First-principles data

gaseous AsPhCl2, name: dichloro(phenyl)arsine / G0W0@ωB97X-D3(BJ)//ωB97X-D3(BJ) / binding energy of the occupied level numbered 13 from the HOMO, degenerate sets counted once: 15.7 eV / binding energy of the occupied level numbered 14 from the HOMO, degenerate sets counted once: 17.4 eV / binding energy of the occupied level numbered 15 from the HOMO, degenerate sets counted once: 18.9 eV
gaseous MoO(NMe2), name: (dimethylamido)oxomolybdenum / G0W0@ωB97X-D3(BJ)//ωB97X-D3(BJ) (remark: not checked against measurements) / binding energy of the occupied level numbered 13 from the HOMO, degenerate sets counted once: 13.2 eV / binding energy of the occupied level numbered 14 from the HOMO, degenerate sets counted once: 13.8 eV / binding energy of the occupied level numbered 15 from the HOMO, degenerate sets counted once: 14.5 eV / binding energy of the occupied level numbered 16 from the HOMO, degenerate sets counted once: 15.8 eV / binding energy of the occupied level numbered 17 from the HOMO, degenerate sets counted once: 16.1 eV / binding energy of the occupied level numbered 18 from the HOMO, degenerate sets counted once: 16.5 eV
gaseous AlMe2(AsH3), name: (arsine)dimethylaluminium / G0W0@ωB97X-D3(BJ)//ωB97X-D3(BJ) (remark: not checked against measurements) / binding energy of the occupied level numbered 13 from the HOMO, degenerate sets counted once: 21.7 eV
gaseous SnH(OMe)2, name: hydridodimethoxotin / G0W0@ωB97X-D3(BJ)//ωB97X-D3(BJ) (remark: not checked against measurements) / binding energy of the occupied level numbered 13 from the HOMO, degenerate sets counted once: 15.7 eV / binding energy of the occupied level numbered 14 from the HOMO, degenerate sets counted once: 17.1 eV / binding energy of the occupied level numbered 15 from the HOMO, degenerate sets counted once: 22.0 eV / binding energy of the occupied level numbered 16 from the HOMO, degenerate sets counted once: 30.0 eV / binding energy of the occupied level numbered 17 from the HOMO, degenerate sets counted once: 30.4 eV
gaseous RhCp(CO)(NCMe), name: (acetonitrile)(carbonyl)(cyclopentadienyl)rhodium / G0W0@ωB97X-D3(BJ)//ωB97X-D3(BJ) (remark: not checked against measurements) / binding energy of the occupied level numbered 13 from the HOMO, degenerate sets counted once: 16.5 eV / binding energy of the occupied level numbered 14 from the HOMO, degenerate sets counted once: 17.2 eV / binding energy of the occupied level numbered 15 from the HOMO, degenerate sets counted once: 17.6 eV / binding energy of the occupied level numbered 16 from the HOMO, degenerate sets counted once: 17.6 eV / binding energy of the occupied level numbered 17 from the HOMO, degenerate sets counted once: 17.8 eV / binding energy of the occupied level numbered 18 from the HOMO, degenerate sets counted once: 22.1 eV
gaseous GeCl2Br, name: bromodichlorogermyl radical / G0W0@ωB97X-D3(BJ)//ωB97X-D3(BJ) (remark: not checked against measurements) / binding energy of the occupied level numbered 13 from the HOMO, degenerate sets counted once: 18.0 eV / binding energy of the occupied level numbered 14 from the HOMO, degenerate sets counted once: 24.6 eV / binding energy of the occupied level numbered 15 from the HOMO, degenerate sets counted once: 25.3 eV / binding energy of the occupied level numbered 16 from the HOMO, degenerate sets counted once: 26.0 eV
gaseous RuO(OH)2, name: dihydroxooxoruthenium / G0W0@ωB97X-D3(BJ)//ωB97X-D3(BJ) (remark: not checked against measurements; a ground state's spin is unsure) / binding energy of the occupied level numbered 13 from the HOMO, degenerate sets counted once: 28.4 eV / binding energy of the occupied level numbered 14 from the HOMO, degenerate sets counted once: 29.4 eV / binding energy of the occupied level numbered 15 from the HOMO, degenerate sets counted once: 30.7 eV